Simulation summary

At the LAK on r²SCAN geometries level, an O atom (bonded to 2 In and 1 Ga; 3.66 Å from the defect) at an O vacancy holding two H (charge +2; as one H on metal and a hydroxyl; the missing O was bonded to 2 In and 1 Zn; nearest metals In at 2.1 Å, Zn at 2.1 Å, In at 2.2 Å, Ga at 2.9 Å and Zn at 3.4 Å) in amorphous InGaZnO4 (cooled at 3 K/ps) (remark: such values missed their lab check; a learned potential made the glass) shows a ¹⁷O QCC (C_Q) of 4.99 MHz. According to PBE0-D3(BJ)/SMD//B3LYP-D4, the reaction of HF2⁻ with the SiGe oxide model cluster SiF3-OGe(OH)3 in water that breaks the Si–O bond (3 further explicit waters, etchant at 1 mol/L, a second alternative to the lowest path found, associative path) (remark: this method missed its lab check; rough, as a constrained structure stands in for a saddle) has a Gibbs free energy of activation ΔG‡ at 25 °C for the greatest climb from the reactants or any previously reached minimum of 32.0 kJ mol⁻¹. At the transition-state theory on rev-vdW-DF2//r²SCAN+rVV10 level, the etch step (*Si)2(*SiCl)SiCl → (*Si)2SiCl2 + *Si (Cl moving from its neighbour; once the site has reacted with 1 Cl2) on bare Si(100), with buckled dimers (p(2×2)) (1.18 nm² cell) (remark: r2SCAN+rVV10 missed its lab check on barriers) shows a log10 of the rate coefficient for barrier crossing in s⁻¹ at 25 °C of -14.6, a log10 of the rate coefficient for barrier crossing in s⁻¹ at 250 °C of -2.8 and a log10 of the rate coefficient for barrier crossing in s⁻¹ at 600 °C of 3.5. At the r²SCAN+rVV10 level, the etch step HCl(g) → Cl (on 1 Ti) + H (on 1 O) (HCl splitting its H-Cl bond, starting over Ti and O) on hydroxylated anatase TiO2(001) bearing 4.7 terminal OH groups per nm² (1.28 nm² cell) (remark: not checked against measurements) shows a pre-reaction adsorption energy, negative for a bound state of -0.29 eV and an energy of the product relative to the separated reactants of -0.46 eV. At the r²SCAN with semicore states level, an O atom (bonded to 2 In and 2 Zn at 2.01 to 2.13 Å) in a-InGaZnO (In:Ga:Zn = 5:1:6) (defect-free, quenched sample 1) (remark: such values missed their lab check; a learned potential made the glass; the sign means little, as η is near 1) shows a ¹⁷O QCC (C_Q) of 2.94 MHz. According to ωB97M-V//ωB97X-D3(BJ), gaseous MoCl(CO)5 (name: pentacarbonylchloromolybdenum) (remark: not checked against measurements) has an ionization energy without geometry relaxation of 8.09 eV, a VEA of 2.92 eV, an adiabatic electron affinity (AEA) of 3.19 eV and a vertical electron detachment energy of the anion of 3.57 eV. At the LAK on r²SCAN geometries level, a Zn atom (with a share of the trapped electrons; neighbours O at 1.89, 2.00 and 2.20 Å; nearest metal Ga at 2.35 Å; 4.73 Å from the defect) at interstitial H (charge -1; as a hydroxyl; nearest metals Zn at 2.4 Å, Zn at 2.4 Å, Zn at 2.4 Å, Ga at 2.9 Å and Zn at 2.9 Å) in amorphous Ga-Zn oxide (Ga:Zn = 1:5) (remark: such values missed their lab check; a learned potential made the glass; metals trap two of the electrons, and in HSE06 such forms are almost never as stable as charge +1) shows a ⁶⁷Zn NQCC (C_Q) of -27.9 MHz and a ηQ of 0.72. According to optB88-vdW//r²SCAN+rVV10, SiH2I2 adsorbed on amorphous SiO2 with a methylated surface, used as a model of SiOCH, having 2.8 Si-CH3 and 1.4 OH per square nanometer (1.45 nm² cell) (remark: not checked against measurements; one patch of a glass that a learned potential made; the slab may have a lower form) has a molecular adsorption energy (negative if bound) of -0.78 eV. According to r2SCAN, N at the Σ7 (321)[-111] symmetric tilt grain boundary in fcc Rh (one solute atom per 0.81 nm²) (remark: only its sign was checked against measurements; the host has moments that may be an artifact) has a Rice-Wang change in work of separation per solute atom, solute left in its as-cleaved position (negative if embrittling) of -1.18 eV and a segregation-induced change in ideal work of fracture per unit area, solute staying at its as-cleaved site of -0.23 J m-2. According to r²SCAN-D4//ωB97X-D3(BJ), the gas-phase dissociative electron attachment e⁻ + SiMe2I2 → SiMeI2 + CH3⁻ (remark: not checked against measurements) has a reaction threshold energy from thermochemistry at 0 K of 3.57 eV. According to r²SCAN with a full core hole, an O atom (of a hydroxyl; neighbours In at 2.12 Å (which has 6 O), Zn at 2.15 Å (5 O), In at 2.34 Å (6 O); H at 1.005 Å; 1.0 Å from the defect) at interstitial H (charge +1; as a hydroxyl; nearest metals In at 2.5 Å, In at 2.7 Å, In at 2.8 Å, Zn at 2.8 Å and In at 2.9 Å) in a-InGaZnO (In:Ga:Zn = 2:1:2) (1 eV broadening, energy scale calibrated to ZnO's measured peak) (remark: such values missed their lab check; a learned potential made the glass; includes a lasting rearrangement of the glass) has a leading-edge position of the O K-edge XAS at σ_abs = 0.25 Mb of 532.87 eV, an O K-edge absorption centroid position in the 528–548 eV window of 539.64 eV, a X-ray absorption peak energy Ep (O K edge, 1st of 3 peaks) of 534.4 eV, an energy of the 2nd of 3 peaks in the O K-edge XANES of 536.7 eV and a photon energy at the 3rd of 3 O K-edge absorption maxima of 540.4 eV. According to a collision-limit estimate on CCSD(T)//PBE0-D3(BJ), the gas-phase reaction CoCp(vtms)(CO) → CoCp(CO) + SiMe3(vinyl) (vtms: vinyltrimethylsilane) (remark: not checked against measurements; a large T1 diagnostic) has a log10 of the upper-bound first-order rate constant (s⁻¹) in the high-pressure limit at 200 °C of 3.4, a log10 of the upper-bound first-order rate constant (s⁻¹) in the high-pressure limit at 300 °C of 6.5 and a log10 of the upper-bound first-order rate constant (s⁻¹) in the high-pressure limit at 400 °C of 8.6. At the PBEsol ΔSCF on HSE06 geometries level, a Zr atom (bonded to 7 O at 2.06 to 2.39 Å and 1 H at 2.15 Å; bonded to the added H; 6.1 Å into the orthorhombic Hf0.5Zr0.5O2 from the interface) at interstitial H (charge -1; 4.1 Å into the orthorhombic Hf0.5Zr0.5O2 from the interface) in a stack of orthorhombic Hf0.5Zr0.5O2(100)/amorphous SiO2 stack (remark: atoms' shifts narrowly missed their lab check; one small model of the interface; the alloy is an ordered stand-in) shows a defect-induced shift in the Zr 3d binding energy of the same atom of -0.14 eV, an initial-state contribution to the Zr 3d core-level shift relative to the same atom without the defect of 0.00 eV and a screening part of the defect-induced Zr 3d core-level shift (same atom, with vs. without the defect) of -0.14 eV. According to harmonic transition-state theory on r²SCAN+rVV10//rev-vdW-DF2, *OCHC(O)O + *O → *OC(O)CO + *OH on Cu(111) (remark: the same calculation in rev-vdW-DF2 missed its lab check on barriers) has a base-10 logarithm of the per-site forward rate constant in s⁻¹ at 200 °C and unit coverages of 5.8, a base-10 logarithm of the per-site forward rate constant in s⁻¹ at 300 °C and unit coverages of 7.1, a base-10 logarithm of the per-site forward rate constant in s⁻¹ at 400 °C and unit coverages of 7.9 and a lg(k_rev/s⁻¹) at 300 °C, site-normalised, unit coverages of 6.3. According to rev-vdW-DF2//r²SCAN+rVV10, the ligand transfer F* + HI → I* + HF, which hands I to a top Al atom (originally bonded to 3 O and 3 F) on fluorine-passivated α-Al2O3(0001) with 15.3 fluorine atoms per nm² (1.37 nm² cell) (remark: not checked against measurements) has a pre-reaction adsorption energy, negative for a bound state of -0.14 eV, a reaction energy at infinite separation of both reactants and products of 1.84 eV, a ΔE_rxn (separated reactants → adsorbed products, before desorption) of 1.74 eV and a product desorption energy of 0.11 eV. According to transition-state theory on r²SCAN-D4//ωB97M-V, the gas-phase reaction RhCl(PF3)2 + H2 → RhH(PF3)2 + HCl (remark: not checked against measurements; the saddle lies below the separated products; oxidative addition wasn't searched) has a base-10 logarithm of the per-molecule reaction rate in s⁻¹ at 200 °C and p(co-reactant) = 100 Pa of -3.0, a base-10 logarithm of the per-molecule reaction rate in s⁻¹ at 300 °C and p(co-reactant) = 100 Pa of -1.0 and a base-10 logarithm of the per-molecule reaction rate in s⁻¹ at 400 °C and p(co-reactant) = 100 Pa of 0.3. At the HSE06 on r²SCAN+rVV10 geometries level, polar orthorhombic HfO2 (space group 29) with cation-site Al at 6.25% and compensating O vacancies on 1.56% of the O sublattice ((111) film at -1% biaxial strain, one quasi-random Hf30Al2O63 cell, uniform polarization reversal with oxygen crossing the cation planes, through Pbcm) shows a calculated energy gap (at the transition state) of 5.15 eV. At the HSE06 level, a N atom occupying an O lattice site (N_{O}) in HfZrO4 (hafnium zirconium oxide) (Pc) (polar orthorhombic phase, Hf and Zr in alternate (001) planes, charge +2, spin 1/2, on the O site with 2 Hf and 1 Zr at a mean 2.11 Å, about C1 symmetry, nucleus: O with 2 Hf at 2.12 to 2.28 Å and 2 Zr at 2.16 to 2.20 Å, 2.52 Å from the atom with the most spin) shows a smallest-magnitude principal value of the ¹⁷O hyperfine tensor of -2.84 MHz, an oxygen-17 hyperfine interaction tensor eigenvalue with the middle absolute value of -2.93 MHz, a largest-magnitude principal value of the ¹⁷O hyperfine tensor of -10.3 MHz and a core spin-polarisation contribution to A_iso(¹⁷O) of 1.68 MHz. According to r²SCAN+rVV10, the AlCl3/TiN(100) adsorption system with a bare substrate (coverage 0.86 per nm², intact) has a Bader net charge on the adsorbed molecule or its fragments of -0.02 e and a ΔΦ_ads of 0.83 eV. According to RPBE//rev-vdW-DF2, the reaction 11 Al(C2H5)3(g) + [RuCl4]2(g) → Ru2Al3(s) + 8 Al(C2H5)2Cl(g) + 17/2 C2H4(g) + 17/2 C2H6(g) (remark: this method missed its lab check, putting depositions too far uphill) has a reaction energy (electronic) of -16.39 eV, a ΔG_rxn (200 °C, each gas at 1 bar) of -24.67 eV, a ΔG_rxn (300 °C, each gas at 1 bar) of -26.31 eV and a ΔG_rxn (400 °C, each gas at 1 bar) of -27.89 eV. According to rev-vdW-DF2//r²SCAN+rVV10, the reaction H2(g) + Cl* → H* + HCl(g) (exchange with a surface group; the molecule's H atom bonds to the surface group's Cl atom, and the rest of the molecule stays on the surface) at a surface Ga atom at the trench's edge on otherwise adsorbate-free β2(2×4) GaAs(001) (a neighbouring As bears H, 2.55 nm² cell) (remark: not checked against measurements) has an activation energy with respect to the adsorbed reactant of 1.36 eV, a transition state energy with respect to the isolated reactants of 1.29 eV, an activation energy of the reverse reaction starting from the adsorbed products of 0.66 eV and an overall activation energy, largest rise from any state to a later one, with desorption included of 1.36 eV. According to scalar-relativistic LDA, the Ga + Hg system (two neutral atoms in free space) (lowest electronic state found, spin-unrestricted) (remark: unlike r2SCAN's) has a net unpaired electron count at an internuclear distance of 0.35 Å of 1 and a net unpaired electron count at an internuclear distance of 1.2 Å of 1. According to r²SCAN + transition-state theory with r²SCAN vibrations, the Ti adatom on the Si/Ti-terminated (010) surface of FeB-type TiSi (ideal cut) (remark: this method missed its lab check on pure metals' adatoms; its lowest form is Ti on Si's site plus Si adatom; may not be converged with the cell's size; uses lower magnetic states in which it wasn't relaxed; this ideal face wouldn't be stable in equilibrium) has a log10 D_defect (cm²/s) at 300 °C, ∥ [001] of -16.7, a log₁₀ δD (surface mass transport, cm³/s, 100 °C, along [001], stoichiometric) of -46.2, a log₁₀ δD (surface mass transport, cm³/s, 300 °C, along [001], stoichiometric) of -32.9 and a log₁₀ δD (surface mass transport, cm³/s, 400 °C, along [001], stoichiometric) of -29.3. At the PBEsol on r²SCAN+rVV10 geometries level, (0001)-oriented wurtzite Al0.67Sc0.33N between short-circuited titanium-terminated TiN(111) electrodes (8 cation planes thick, ordered alloy with zigzag chains of the rarer cation, rock-salt TiN strained to fit the film, abrupt single-domain model, with 1/3 N removed for each outermost cation at its top interface) (remark: not checked against measurements; the electrode is strained by up to 5.6%; a band edge may be pinned at the Fermi level) shows a difference in electron barrier height averaged over both contacts (upward minus downward polarisation) of -0.47 eV. At the r²SCAN + T-matrix and Boltzmann transport level, a Ca atom occupying a Sn lattice site (Ca_{Sn}) in tetragonal rutile O2Sn (charge -2, no free-carrier scattering, 1e20 defects/cm³) (remark: this method missed its lab check on dopants that give free carriers; the defect's scattering is probably a little low) shows a defect contribution to the mean phonon scattering rate at 1.5 THz of 0.84 ns⁻¹, a defect contribution to the mean phonon scattering rate at 2 THz of 2.4 ns⁻¹, a defect contribution to the mean phonon scattering rate at 3 THz of 21 ns⁻¹, a defect contribution to the mean phonon scattering rate at 4 THz of 52 ns⁻¹, a defect contribution to the mean phonon scattering rate at 6 THz of 120 ns⁻¹ and a defect contribution to the mean phonon scattering rate at 8 THz of 93 ns⁻¹. At the PBEsol level, monoclinic (P21/c) ZrO2 with Y on 6.25% of the cation sites, Ce on 3.12% of the cation sites and compensating vacancies on 1.56% of the O sites (stress-free, one quasi-random Zr29Y2CeO63 cell) (remark: not checked against measurements) shows a total energy relative to the ferroelectric orthorhombic phase (Pca21) of -31.9 meV per formula unit. According to harmonic transition-state theory on RPBE//rev-vdW-DF2, the surface reaction SiCl(ads) → Cl(ads) + Si(ads) on Mo(110) (remark: the saddle is mainly another motion than the bond's breaking) has a log10 kf(200 °C) in s⁻¹ of 6.8, a log10 kf(300 °C) in s⁻¹ of 7.7, a log10 kf(400 °C) in s⁻¹ of 8.4 and a lg(k_rev/s⁻¹) at 300 °C, site-normalised, unit coverages of 4.1. According to RPBE//r²SCAN+rVV10, the reaction H* + H* → H2(g) (recombinative desorption) at the two atoms of one dimer (Si-H and Si-H) on H-terminated Si(001)-(2×1) with one Ge atom in the nearest equivalent surface site not bonded to the reaction site (2.36 nm² cell) (remark: r2SCAN+rVV10 missed its lab check on barriers) has an E_act of 2.53 eV and an activation energy of the reverse reaction starting from the adsorbed products of 0.67 eV. According to HSE06 (partly with r²SCAN force constants) + T-matrix and Boltzmann transport, a Ni atom occupying a C lattice site (Ni_{C}) in 4H-CSi (4H polytype, quasi-cubic (k) C site, charge +2, Ni relaxed off the site, like an interstitial beside a vacancy, no free-carrier scattering, 1e20 defects/cm³, averaged over directions) (remark: the same calculation in r2SCAN missed its lab check on dopants that give free carriers; the defect's scattering is probably a little low; from a small supercell, whose images affect the defect strongly) has a phonon thermal conductivity degradation (T = 300 K) of 70 % and an increase in thermal resistivity at 300 K of 4.9 m K/kW. According to RPBE//PBE0-D3(BJ), the gas-phase reaction Al(N(CH3)2)2Br → AlH(N(CH3)2)Br + CH3NCH2 (remark: the same calculation in ωB97M-V missed its lab check on main-group barriers) has an activation enthalpy at 298 K (one step) of 152.1 kJ mol⁻¹. At the PBEsol ΔSCF on r²SCAN+rVV10 geometries level, a surface O atom (bonded to 2 Hf, and to Hf of the adsorbate; accepting an H bond from O; 0.6 Å below the adsorbate-free surface's top heavy atom) beside intact adsorbed HfBr4 on hydroxylated (-111) surface of monoclinic HfO2 with 2.3 terminal and 2.3 bridging OH groups per nm² (coverage 0.76 per nm²) (remark: its lab check passed, but had no case like this; at best metastable, as a reacted form is lower; a bond of the surface opens) shows an O 1s core-level binding energy (CLBE, from the surface's pre-adsorption vacuum level, aligned to one measured peak) of 535.71 eV and an O 1s binding energy shift relative to the substrate peak of 0.36 eV. At the HSE06 on r²SCAN geometries level, 3C-SiC:Te (F-43m, [Te] = 1.8×10²¹ cm⁻³, 3.7% of Si sites) (periodic array of neutral dopants, at the undoped r2SCAN lattice, site symmetry -43m, no spin-orbit coupling) (remark: this method missed its lab check; another form is close in energy, and other methods may prefer it) shows a calculated Δ(EC − EV) of the pristine host with the same density n of jellium-compensated electrons of -0.120 eV, an electron optical effective mass (undoped host, same electron concentration, jellium background) of 0.402 m_e and a bare plasma frequency ωp of the dopant-free host with equally many electrons in jellium of 3.51 eV.